Calculated properties

## C14H19BO4 in P21
r2SCAN+rVV10 results
O 2p orbital occupancy per atom: 4.5
mean energy of the filled oxygen 2p states measured from the valence band edge: -3.05 eV

## LiBa2PuO6 (lithium barium plutonium oxide) in Fm-3m
r2SCAN+U results
theoretical bandgap energy: 2.20 eV

## SiBrCl in Cc
r2SCAN+rVV10 results
Vzz(Si): -4.68 ×10²¹ V/m²
EFG asymmetry (Si): 0.68
Vzz(Br): 46.5 ×10²¹ V/m²
EFG asymmetry (Br): 0.07
Br quadrupolar coupling constant CQ (absolute value): 347 MHz
Br NQR frequency ν_NQR (highest line): 174 MHz

## BaHgGa2Br8 (barium mercury gallium bromide) in R-3
r2SCAN+rVV10 results
ΔEf: -1.20 eV atom⁻¹

## Ag5Co2F12 in C2/m
r2SCAN+U results
electron mass parallel to the b-axis: 33 mₑ

## (NH3OH)C3H2O2N9 in P1
r2SCAN+rVV10 results
electron effective mass m*: 8.90 mₑ

## intermetallic CrRh2Pd in R-3m
DFT-r2SCAN results
450 nm reflectance: 69 %
550 nm reflectance: 69 %
633 nm reflectance: 71 %
650 nm reflectance: 72 %

## RaGa2SiSe6 in P1
r2SCAN+rVV10 results
average Bader volume per Ra atom: 32.7 Å^3
average Bader volume per Ga atom: 14.2 Å^3
average Bader volume per Si atom: 8.3 Å^3
average Bader volume per Se atom: 32.8 Å^3